Relaxed structures from a DFT study of these cases:
- N on O's site with added H near the interface of amorphous Al2O3 on amorphous InGaZn4O7
- N on O's site near the interface of amorphous Al2O3 on amorphous InGaZn4O7

They can include metastable forms and reference structures, such as a clean host or a free molecule. Learned potentials proposed many of the starting structures, and made any amorphous part.

A periodic cell (Al52Ga11HIn11NO154Zn44, charge +1, net moment 1 μB), relaxed in r2SCAN:
274
Lattice="11 0 0 0 11 0 0 0 25.5228" pbc="T T T"
O 2.188 0.32 0.018
Al 3.629 1.353 0.05
Zn 3.579 4.392 0.049
Zn 0.56 1.329 0.192
O 5.527 3.894 0.173
O 8.569 7.757 0.181
Zn 2.28 6.944 0.342
Al 10.689 4.582 0.352
Zn 10.528 7.905 0.434
Zn 5.096 8.639 0.381
Ga 6.653 0.504 0.514
O 7.011 9.733 0.591
In 7.567 5.821 0.659
O 3.213 8.83 0.79
Zn 8.623 2.314 1.416
O 2.997 5.598 1.447
O 6.016 7.201 1.437
O 3.966 1.872 1.71
O 10.426 1.557 1.828
O 6.883 1.364 2.127
O 7.761 3.988 2.063
O 10.851 4.475 2.145
O 0.863 7.607 2.099
In 7.746 8.454 2.129
In 5.71 3.194 2.273
Zn 4.468 6.516 2.383
Zn 1.351 5.709 2.572
O 8.7 6.606 2.579
Zn 2.365 8.879 2.613
Zn 10.693 10.895 2.777
Ga 3.053 0.947 3.039
O 9.535 9.358 2.981
O 1.668 10.669 3.038
Zn 0.326 2.779 3.163
O 4.874 4.873 3.329
Zn 10.475 7.665 3.522
In 8.934 4.82 3.641
O 3.797 7.902 3.63
O 6.951 9.571 3.682
Zn 6.318 0.607 3.845
O 2.154 2.416 3.803
O 4.399 10.973 3.826
O 5.484 2.494 4.386
O 1.942 5.465 4.447
Zn 5.254 8.953 4.454
In 3.414 3.843 4.644
Ga 8.656 10.005 4.627
O 10.186 3.366 4.706
O 10.29 0.163 4.795
Zn 5.73 5.764 4.838
O 0.938 8.383 4.853
O 9.94 6.321 5.056
Zn 2.614 7.293 5.082
Zn 1.075 10.341 5.09
O 7.552 5.019 5.275
O 7.672 0.43 5.375
O 6.341 7.383 5.619
Zn 4.299 0.547 5.689
In 0.363 4.83 5.742
Zn 9.425 1.572 5.91
Ga 8.126 6.856 5.937
O 8.913 8.65 5.862
O 4.635 4.651 6.082
O 2.44 0.217 6.167
In 6.447 3.242 6.161
O 5.032 9.758 6.223
O 1.804 3.551 6.627
In 10.774 7.979 6.593
O 3.286 7.707 6.846
Zn 6.632 10.784 6.908
O 5.401 1.455 7.046
Zn 1.49 1.619 6.978
O 8.196 2.486 7.137
Zn 5.36 8.155 7.279
O 0.556 6.17 7.425
Zn 2.848 9.597 7.381
O 10.688 1.462 7.588
O 0.829 9.427 7.576
O 8.677 6.848 7.769
Zn 4.66 5.119 7.947
O 6.23 4.045 8.204
Zn 2.308 6.806 8.217
O 6.714 9.56 8.42
Zn 9.705 2.866 8.541
Ga 1.941 3.792 8.48
Zn 4.23 1.197 8.572
O 5.545 6.745 8.588
Zn 0.032 10.822 8.623
Zn 6.99 2.351 8.765
O 2.533 2.078 8.86
Zn 7.28 5.612 8.861
Zn 10.218 5.722 8.926
O 3.863 10.292 8.941
O 3.078 5.093 9.064
In 8.325 8.468 9.176
O 8.774 4.462 9.349
O 0.373 3.994 9.387
O 9.477 10.13 9.668
O 5.696 1.395 9.923
O 2.389 7.67 9.884
Zn 5.675 10.232 10.043
O 8.546 2.038 10.062
O 10.4 7.149 10.238
O 1.123 10.959 10.262
Zn 5.447 7.202 10.449
O 7.472 7.052 10.457
In 2.782 9.593 10.658
Ga 8.522 0.364 10.786
In 2.131 1.671 10.963
Ga 1.05 7.235 11.044
Ga 8.415 3.677 11.105
Zn 3.416 5.046 11.062
O 4.754 8.826 11.219
O 7.144 10.329 11.326
Ga 5.407 2.486 11.374
O 3.68 3.15 11.428
O 6.594 3.919 11.352
Zn 0.39 4.379 11.354
Zn 10.737 9.958 11.394
Zn 8.955 6.935 11.746
O 3.477 0.267 11.802
O 9.598 4.937 11.833
O 1.686 5.742 12.019
N 4.856 6.066 12.007
O 1.175 8.796 12.015
O 0.695 2.638 12.125
O 9.698 0.383 12.194
O 9.405 8.648 12.629
H 4.169 6.285 12.736
Zn 6.475 5.31 12.807
O 8.454 2.647 12.875
Zn 4.831 8.17 13.028
Zn 7.819 9.666 13.036
O 5.623 1.637 13.11
Ga 10.172 1.952 13.105
Al 4.117 0.536 13.395
O 8.02 6.231 13.613
Zn 0.021 8.589 13.675
Zn 9.677 5.254 13.785
O 3.057 7.52 13.838
Al 1.984 6.069 14.011
Ga 7.119 2.414 14.115
Zn 1.557 2.701 14.13
Zn 4.32 3.247 14.099
O 6.425 8.386 14.123
O 2.742 4.434 14.2
O 0.209 6.679 14.185
O 3.178 1.656 14.266
O 6.2 4.068 14.346
O 4.272 9.959 14.302
O 0.215 1.215 14.37
O 10.556 3.716 14.388
O 7.234 10.715 14.596
O 1.266 9.61 14.813
Al 2.873 8.888 14.941
Al 7.619 7.32 14.975
Al 5.838 9.815 15.286
Al 0.394 10.989 15.533
O 7.825 1.925 15.768
O 9.119 7.804 15.83
O 1.791 6.011 15.935
O 9.733 10.415 15.94
Al 8.172 0.221 15.982
O 4.345 5.702 16.001
Al 0.15 6.738 16.023
Al 10.77 3.777 16.114
Al 2.95 4.46 16.131
Al 5.907 4.795 16.063
O 1.506 3.254 16.244
O 4.591 3.251 16.152
O 6.812 6.406 16.215
O 5.338 0.169 16.554
O 10.111 5.416 16.579
O 3.213 8.41 16.585
O 6.449 8.937 16.707
O 0.928 0.533 17.035
O 7.404 4.179 16.994
Al 9.756 8.973 16.977
Al 4.846 1.797 17.114
O 0.358 8.203 17.063
O 9.861 2.869 17.251
Al 3.547 6.496 17.425
Al 1.629 1.997 17.522
Al 7.967 2.548 17.54
Al 8.577 5.369 17.557
O 7.761 0.063 17.725
Al 6.446 7.474 17.795
Al 1.945 8.657 17.832
O 3.296 1.538 17.94
O 3.06 4.744 17.917
Al 6.112 10.27 17.996
O 6.173 2.35 18.205
O 5.059 6.547 18.433
O 7.811 6.618 18.56
O 2.45 7.206 18.63
O 9.484 9.443 18.668
O 2.237 10.045 18.837
O 1.106 2.942 18.916
O 8.79 1.926 19.118
Al 10.214 3.081 19.113
O 9.195 4.589 19.105
O 5.977 8.829 19.071
O 5.109 0.152 19.331
Al 8.958 0.162 19.253
Al 3.346 0.352 19.258
Al 2.514 4.188 19.475
Al 5.754 3.108 19.726
O 3.951 3.118 20.098
O 6.474 4.701 20.06
O 1.148 5.297 20.071
Al 5.209 5.938 20.088
O 0.739 8.416 20.139
Al 10.011 8.514 20.067
Al 8.199 5.632 20.161
O 10.687 0.262 20.262
Al 2.037 6.965 20.338
Al 1.196 10.148 20.423
O 9.347 7.003 20.475
O 3.583 5.591 20.64
Al 5.045 8.654 20.575
O 7.763 10.81 20.558
O 2.458 0.431 20.794
Al 6.117 0.359 20.882
O 10.553 3.036 20.95
O 3.314 8.348 20.984
O 5.911 2.083 21.156
O 5.866 7.17 21.193
Al 0.586 4.37 21.432
Al 10.755 1.435 21.677
O 9.533 9.197 21.651
O 5.302 9.994 21.667
Al 4.256 2.644 21.849
O 8.382 5.554 22.034
O 2.203 3.764 22.057
O 1.838 6.644 22.146
Al 9.037 7.304 22.199
Al 8.413 10.489 22.232
O 0.962 10.071 22.362
O 9.242 1.134 22.527
Al 3.297 5.345 22.515
Al 2.361 0.324 22.587
O 3.969 1.157 22.777
O 4.723 4.094 22.818
Al 2.977 8.081 22.755
O 1.075 1.617 22.95
O 6.843 0.331 22.994
O 10.8 4.817 22.974
O 7.64 7.946 23.013
Al 5.981 7.229 23.089
O 4.217 6.842 23.168
Al 8.966 4.583 23.346
O 10.441 7.5 23.29
O 7.561 3.385 23.402
Al 10.624 9.319 23.38
Al 5.075 10.573 23.394
O 3.263 9.856 23.502
Al 7.907 1.666 23.554
Al 0.822 6.361 23.663
Al 1.653 3.268 23.784
O 8.971 9.956 23.904
Al 6.048 4.222 24.002
O 2.292 5.101 24.102
O 5.764 8.877 24.102
O 6.539 5.887 24.215
O 1.94 7.875 24.232
Al 7.71 8.895 24.563
O 3.03 2.74 24.767
Al 2.128 9.574 25.025
O 5.057 0.418 25.093
O 0.403 3.162 25.116
O 9.081 4.737 25.131
O 0.303 9.552 25.098
O 8.024 1.48 25.281
O 0.354 6.149 25.438

A periodic cell (Al52Ga11HIn11NO154Zn44, charge +1, net moment 1 μB), relaxed in r2SCAN:
274
Lattice="11 0 0 0 11 0 0 0 25.5228" pbc="T T T"
O 2.186 0.314 0.024
Al 3.627 1.348 0.055
Zn 3.575 4.385 0.052
Zn 0.56 1.326 0.196
O 5.523 3.888 0.178
O 8.568 7.754 0.186
Zn 2.284 6.936 0.34
Al 10.69 4.579 0.358
Zn 10.528 7.899 0.434
Zn 5.096 8.637 0.385
Ga 6.653 0.503 0.519
O 7.011 9.733 0.593
In 7.567 5.823 0.664
O 3.212 8.825 0.792
Zn 8.622 2.318 1.419
O 6.017 7.203 1.448
O 2.999 5.595 1.452
O 3.962 1.876 1.714
O 10.428 1.564 1.835
O 6.879 1.372 2.129
O 7.762 3.994 2.07
O 0.865 7.607 2.105
In 7.752 8.46 2.132
O 10.854 4.477 2.153
In 5.707 3.201 2.277
Zn 4.466 6.52 2.388
Zn 1.355 5.712 2.579
O 8.702 6.613 2.589
Zn 2.36 8.884 2.611
Zn 10.7 10.902 2.781
Ga 3.053 0.957 3.047
O 9.543 9.366 2.983
O 1.673 10.676 3.047
Zn 0.329 2.782 3.173
O 4.873 4.879 3.339
Zn 10.48 7.673 3.525
In 8.941 4.824 3.644
O 3.798 7.913 3.631
O 6.961 9.598 3.672
O 2.157 2.424 3.818
O 4.401 10.989 3.838
Zn 6.323 0.63 3.857
O 5.49 2.507 4.396
Zn 5.256 8.982 4.42
O 1.951 5.48 4.456
Ga 8.662 10.024 4.626
O 10.194 3.377 4.719
In 3.419 3.853 4.663
O 10.297 0.179 4.797
Zn 5.735 5.768 4.842
O 0.943 8.398 4.861
O 9.949 6.332 5.057
Zn 2.619 7.313 5.089
Zn 1.077 10.355 5.102
O 7.559 5.028 5.282
O 7.683 0.452 5.377
O 6.353 7.4 5.586
Zn 4.296 0.553 5.705
In 0.373 4.841 5.751
Zn 9.43 1.589 5.918
Ga 8.136 6.871 5.919
O 8.917 8.668 5.859
O 4.643 4.664 6.1
O 2.44 0.226 6.191
In 6.448 3.257 6.177
O 5.072 9.781 6.199
O 1.819 3.571 6.643
In 10.776 7.986 6.595
O 3.287 7.746 6.855
Zn 6.65 10.813 6.918
Zn 1.497 1.643 6.993
O 5.398 1.47 7.057
O 8.192 2.495 7.152
Zn 5.358 8.183 7.224
O 0.574 6.185 7.428
Zn 2.808 9.613 7.431
O 10.692 1.484 7.594
O 0.805 9.445 7.587
O 8.702 6.864 7.749
Zn 4.654 5.118 7.977
O 6.24 4.071 8.228
Zn 2.329 6.815 8.233
O 6.718 9.583 8.427
Ga 1.957 3.818 8.502
O 5.567 6.778 8.507
Zn 4.223 1.205 8.581
Zn 9.702 2.88 8.552
Zn 0.043 10.853 8.643
Zn 6.988 2.37 8.785
Zn 7.308 5.647 8.828
O 2.534 2.098 8.875
Zn 10.231 5.731 8.924
O 3.866 10.3 8.957
O 3.082 5.119 9.101
In 8.368 8.508 9.142
O 0.373 4.01 9.389
O 8.775 4.481 9.363
O 9.49 10.164 9.68
O 5.685 1.417 9.934
O 2.391 7.702 9.894
O 8.542 2.056 10.076
Zn 5.676 10.274 10.066
O 10.403 7.165 10.226
Zn 5.477 7.416 10.293
O 1.142 10.973 10.276
O 7.49 7.096 10.403
In 2.804 9.609 10.706
Ga 8.533 0.385 10.814
In 2.133 1.695 10.98
Ga 1.043 7.264 11.043
Ga 8.409 3.688 11.121
Zn 3.352 5.105 11.202
H 5.606 5.481 11.158
O 4.763 8.856 11.28
O 7.149 10.353 11.33
Ga 5.384 2.482 11.4
O 6.59 3.911 11.407
Zn 0.364 4.389 11.352
Zn 10.751 9.987 11.417
O 3.673 3.182 11.458
Zn 8.945 6.947 11.726
O 3.495 0.305 11.802
O 9.58 4.961 11.847
N 4.99 6.041 11.774
O 1.644 5.762 12.036
O 1.168 8.809 12.034
O 0.692 2.661 12.135
O 9.724 0.411 12.2
O 9.387 8.649 12.624
O 8.45 2.65 12.884
Zn 6.503 5.31 12.944
Zn 4.813 7.759 12.967
Zn 7.741 9.591 13.017
O 5.624 1.626 13.127
Ga 10.174 1.975 13.131
Al 4.116 0.517 13.414
O 8.038 6.25 13.65
Zn 10.992 8.582 13.689
Zn 9.699 5.281 13.802
O 3.06 7.493 13.828
Al 2 6.06 14.018
Ga 7.117 2.389 14.12
Zn 1.562 2.692 14.138
Zn 4.313 3.235 14.112
O 6.356 8.313 14.103
O 2.734 4.42 14.206
O 0.217 6.677 14.211
O 3.177 1.651 14.272
O 4.24 9.971 14.325
O 0.224 1.214 14.377
O 10.538 3.709 14.392
O 6.194 4.042 14.383
O 7.213 10.643 14.597
O 1.259 9.592 14.812
Al 2.882 8.882 14.912
Al 7.593 7.33 15.011
Al 5.793 9.761 15.261
Al 0.394 10.976 15.532
O 7.814 1.881 15.764
O 9.09 7.812 15.853
O 9.732 10.408 15.941
Al 8.148 0.172 15.974
O 4.348 5.681 16.006
O 1.807 5.997 15.952
Al 0.172 6.719 16.046
Al 10.763 3.763 16.118
Al 2.949 4.441 16.143
Al 5.9 4.765 16.099
O 4.583 3.231 16.17
O 6.82 6.368 16.238
O 1.498 3.243 16.251
O 5.333 0.145 16.557
O 10.11 5.406 16.584
O 3.209 8.392 16.567
O 6.419 8.895 16.692
O 0.929 0.515 17.037
O 7.404 4.146 17.005
Al 9.759 8.969 16.983
Al 4.84 1.768 17.12
O 0.358 8.192 17.069
O 9.855 2.851 17.251
Al 3.538 6.485 17.42
Al 1.623 1.981 17.527
Al 7.967 2.514 17.537
Al 8.566 5.354 17.558
O 7.755 0.023 17.724
Al 6.44 7.451 17.805
Al 1.953 8.652 17.817
O 3.29 1.524 17.948
O 3.058 4.731 17.926
Al 6.101 10.243 17.984
O 6.17 2.322 18.209
O 5.05 6.528 18.436
O 7.804 6.598 18.574
O 2.447 7.202 18.629
O 9.491 9.429 18.678
O 2.232 10.03 18.84
O 1.1 2.927 18.921
O 8.789 1.901 19.115
Al 10.208 3.065 19.115
O 9.193 4.573 19.108
O 5.979 8.81 19.071
O 5.103 0.127 19.33
Al 8.955 0.14 19.255
Al 3.341 0.335 19.261
Al 2.511 4.175 19.482
Al 5.753 3.091 19.726
O 3.95 3.105 20.104
O 6.471 4.683 20.064
O 1.146 5.288 20.073
Al 5.206 5.922 20.093
Al 10.013 8.497 20.075
Al 8.198 5.617 20.166
O 0.739 8.402 20.157
O 10.686 0.249 20.269
Al 2.035 6.957 20.337
Al 1.194 10.134 20.428
O 9.349 6.987 20.482
O 3.58 5.579 20.644
Al 5.046 8.641 20.576
O 7.761 10.796 20.563
O 2.457 0.416 20.798
Al 6.113 0.341 20.871
O 10.546 3.025 20.953
O 3.316 8.338 20.986
O 5.912 2.065 21.155
O 5.865 7.156 21.196
Al 0.579 4.362 21.433
Al 10.753 1.424 21.68
O 9.53 9.184 21.657
O 5.306 9.981 21.671
Al 4.263 2.631 21.852
O 8.376 5.544 22.041
O 2.195 3.759 22.059
O 1.838 6.636 22.149
Al 9.034 7.293 22.204
Al 8.411 10.479 22.237
O 0.962 10.062 22.37
O 9.24 1.124 22.53
Al 3.293 5.335 22.517
Al 2.36 0.314 22.59
O 3.969 1.147 22.782
O 4.722 4.083 22.822
Al 2.977 8.072 22.756
O 6.844 0.319 23.008
O 1.074 1.608 22.953
O 10.796 4.809 22.977
O 7.638 7.937 23.018
Al 5.979 7.22 23.093
O 4.215 6.832 23.172
O 10.438 7.491 23.297
O 7.559 3.376 23.411
Al 8.964 4.574 23.353
Al 10.623 9.31 23.384
Al 5.077 10.567 23.397
O 3.264 9.848 23.506
Al 7.907 1.656 23.56
Al 0.821 6.353 23.666
Al 1.65 3.261 23.784
O 8.972 9.947 23.908
Al 6.046 4.215 24.007
O 2.29 5.093 24.106
O 5.763 8.869 24.108
O 6.536 5.88 24.223
O 1.939 7.868 24.234
Al 7.707 8.89 24.566
O 3.026 2.732 24.769
Al 2.127 9.568 25.026
O 5.055 0.412 25.1
O 0.402 3.159 25.12
O 9.081 4.732 25.139
O 0.303 9.544 25.102
O 8.028 1.474 25.288
O 0.356 6.144 25.443

A periodic cell (Al52Ga11HIn11NO154Zn44, charge +2), relaxed in r2SCAN:
274
Lattice="11 0 0 0 11 0 0 0 25.5228" pbc="T T T"
O 2.173 0.328 0.015
Al 3.614 1.363 0.042
Zn 3.557 4.372 0.065
Zn 0.548 1.341 0.194
O 5.497 3.867 0.184
O 8.575 7.786 0.199
Zn 2.302 6.914 0.295
Al 10.672 4.596 0.351
Zn 5.092 8.657 0.383
Ga 6.643 0.516 0.509
Zn 10.534 7.917 0.462
O 7.003 9.746 0.592
In 7.571 5.847 0.668
O 3.205 8.827 0.784
Zn 8.619 2.319 1.424
O 6.01 7.218 1.447
O 2.99 5.6 1.451
O 3.944 1.882 1.706
O 10.421 1.56 1.839
O 6.874 1.365 2.13
O 7.754 3.992 2.061
O 10.84 4.48 2.149
O 0.847 7.607 2.114
In 7.74 8.47 2.134
In 5.705 3.192 2.272
Zn 4.469 6.511 2.381
Zn 1.346 5.716 2.57
O 8.682 6.613 2.595
Zn 2.359 8.865 2.599
Zn 10.679 10.894 2.773
Ga 3.045 0.943 3.027
O 9.53 9.355 3.004
O 1.661 10.662 3.031
Zn 0.328 2.78 3.165
O 4.868 4.867 3.335
Zn 10.468 7.657 3.529
In 8.938 4.811 3.631
O 3.787 7.892 3.631
O 6.951 9.579 3.701
Zn 6.319 0.599 3.841
O 2.148 2.399 3.827
O 4.391 10.966 3.818
O 5.479 2.476 4.391
Zn 5.241 8.951 4.43
O 1.938 5.453 4.45
In 3.415 3.837 4.647
O 10.187 3.356 4.718
Ga 8.665 9.993 4.651
O 10.296 0.155 4.806
Zn 5.734 5.748 4.841
O 0.949 8.381 4.868
Zn 1.093 10.34 5.048
O 9.943 6.318 5.055
Zn 2.618 7.275 5.085
O 7.555 4.993 5.271
O 7.676 0.425 5.389
O 6.36 7.374 5.596
Zn 4.286 0.543 5.674
In 0.367 4.814 5.749
Zn 9.424 1.563 5.909
Ga 8.142 6.831 5.913
O 8.917 8.647 5.905
O 4.642 4.631 6.094
O 2.433 0.188 6.184
In 6.446 3.225 6.157
O 4.998 9.735 6.215
O 1.815 3.542 6.65
In 10.795 7.964 6.597
O 3.297 7.661 6.861
Zn 6.612 10.757 6.891
O 5.396 1.426 7.041
Zn 1.494 1.622 6.951
O 8.196 2.465 7.152
Zn 5.359 8.119 7.243
O 0.564 6.145 7.433
Zn 2.861 9.559 7.366
O 10.695 1.44 7.58
O 8.685 6.775 7.742
O 0.868 9.344 7.657
Zn 4.654 5.086 7.967
O 6.236 4.018 8.211
Zn 2.313 6.773 8.244
O 6.677 9.515 8.395
Ga 1.967 3.77 8.507
O 5.58 6.717 8.548
Zn 4.239 1.147 8.567
Zn 9.72 2.828 8.554
Zn 0.064 10.805 8.588
Zn 6.995 2.323 8.761
Zn 7.306 5.568 8.826
O 2.556 2.046 8.87
Zn 10.241 5.685 8.93
O 3.873 10.231 8.966
O 3.096 5.062 9.114
In 8.304 8.408 9.084
O 0.382 3.949 9.396
O 8.789 4.417 9.363
O 9.437 10.087 9.569
O 5.697 1.386 9.915
O 2.405 7.577 9.943
Zn 5.606 10.124 10.032
O 8.543 1.99 10.093
O 10.415 7.117 10.236
O 1.121 10.916 10.256
O 7.518 7.009 10.409
Zn 5.497 7.137 10.415
Ga 8.441 0.267 10.692
In 2.765 9.517 10.667
In 2.174 1.618 10.947
Ga 8.431 3.653 11.108
Ga 1.042 7.164 11.085
Zn 3.43 5.116 11.186
Zn 10.672 9.806 11.22
O 4.733 8.685 11.293
O 7.059 10.269 11.278
Ga 5.394 2.465 11.361
O 6.622 3.854 11.425
Zn 0.374 4.282 11.365
O 3.682 3.167 11.49
O 3.542 0.208 11.741
Zn 8.972 6.882 11.727
O 9.602 4.902 11.857
N 4.91 6.103 11.954
O 1.133 8.772 11.99
O 9.616 0.199 12.108
O 0.656 2.499 12.077
O 1.605 5.66 12.066
O 9.304 8.614 12.58
Zn 6.495 5.361 12.762
Ga 10.16 1.704 12.905
O 8.589 2.692 12.959
Zn 7.649 9.522 12.979
O 5.635 1.613 13.125
Zn 4.59 7.704 13.062
Al 4.111 0.452 13.366
O 8.046 6.168 13.648
Zn 10.938 8.727 13.615
Zn 9.702 5.169 13.817
O 2.821 7.406 13.945
Zn 4.355 3.139 14.026
Al 1.635 5.917 14.032
O 3.123 1.659 14.085
Ga 7.148 2.442 14.078
O 6.294 8.236 14.145
Zn 1.465 2.58 14.177
O 3.132 4.735 14.231
O 0.062 6.873 14.162
O 6.212 4.079 14.32
O 0.361 4.286 14.282
H 3.786 5.457 14.326
O 4.165 9.908 14.314
O 10.971 1.352 14.459
O 7.138 10.593 14.573
O 1.189 9.722 14.777
Al 2.742 8.861 14.931
Al 7.604 7.282 14.974
Al 5.733 9.695 15.258
Al 0.304 0.063 15.552
O 7.809 1.892 15.736
O 9.083 7.884 15.834
Al 8.062 0.174 15.926
Al 10.848 6.902 15.949
O 9.657 10.463 15.949
O 1.429 5.843 16.006
O 1.903 3.215 16.108
O 4.699 3.204 16.138
Al 0.356 4.304 16.125
Al 5.994 4.747 16.056
O 4.428 5.72 16.104
Al 3.242 4.338 16.284
O 6.949 6.31 16.277
O 9.889 5.46 16.364
O 5.261 0.13 16.533
O 3.111 8.346 16.577
O 6.369 8.89 16.724
O 0.883 0.577 17.04
O 7.381 4.047 17.024
Al 9.703 9.055 17
Al 4.738 1.726 17.133
O 0.281 8.259 17.065
O 10.75 3.122 17.253
Al 1.433 2.144 17.509
Al 7.7 2.362 17.532
Al 8.474 5.364 17.474
Al 3.569 6.545 17.515
O 7.647 0.137 17.691
Al 1.868 8.653 17.848
O 3.188 1.564 17.905
Al 6.463 7.507 17.885
O 3.124 4.782 17.993
Al 6.035 10.267 17.988
O 6.051 2.295 18.261
O 5.056 6.628 18.513
O 7.807 6.612 18.585
O 8.987 1.961 18.732
O 2.411 7.222 18.657
O 9.409 9.496 18.673
O 2.157 10.063 18.819
Al 10.35 3.205 19.021
O 9.209 4.608 19.001
O 1.286 2.921 19.124
O 6.038 8.873 19.125
Al 8.992 0.233 19.22
Al 3.236 0.402 19.227
O 5.01 0.138 19.306
Al 2.551 4.201 19.573
Al 5.711 3.128 19.768
O 6.472 4.702 20.044
O 1.127 5.333 20.074
Al 8.246 5.615 20.128
Al 5.215 5.947 20.147
O 0.689 8.447 20.131
Al 9.957 8.532 20.053
O 3.955 3.118 20.15
O 10.644 0.308 20.253
Al 1.984 6.995 20.358
Al 1.144 10.173 20.428
O 9.375 6.99 20.467
O 7.767 10.985 20.515
Al 5.033 8.665 20.591
O 3.582 5.585 20.665
O 2.418 0.425 20.799
Al 6.071 0.372 20.821
O 10.478 3.087 20.904
O 3.299 8.359 20.986
O 5.91 2.084 21.172
O 5.854 7.191 21.229
Al 0.55 4.39 21.422
O 9.43 9.213 21.605
Al 10.73 1.496 21.656
O 5.317 10.014 21.661
Al 4.264 2.639 21.887
O 8.368 5.552 22.006
O 2.167 3.805 22.057
O 1.821 6.665 22.154
Al 9.01 7.317 22.184
Al 8.395 10.555 22.209
O 0.909 10.091 22.361
O 9.232 1.184 22.528
Al 3.274 5.356 22.537
Al 2.328 0.333 22.586
O 3.949 1.152 22.782
O 4.705 4.1 22.839
Al 2.963 8.095 22.762
O 1.052 1.649 22.925
O 6.843 0.342 23.019
O 10.776 4.832 22.974
Al 5.965 7.237 23.123
O 7.636 7.911 23.06
O 4.196 6.852 23.187
Al 8.939 4.601 23.343
O 10.422 7.53 23.265
O 7.538 3.402 23.415
Al 10.604 9.339 23.405
Al 5.072 10.589 23.391
O 3.24 9.864 23.494
Al 7.895 1.688 23.568
Al 0.788 6.383 23.659
Al 1.623 3.289 23.779
O 8.96 9.979 23.881
Al 6.028 4.225 24.029
O 2.273 5.119 24.118
O 5.75 8.895 24.099
O 6.509 5.889 24.249
O 1.912 7.892 24.231
Al 7.712 8.913 24.563
O 3.001 2.742 24.753
Al 2.114 9.581 25.03
O 5.044 0.429 25.093
O 0.381 3.172 25.118
O 9.066 4.759 25.129
O 0.287 9.567 25.114
O 8.022 1.493 25.292
O 0.337 6.164 25.437
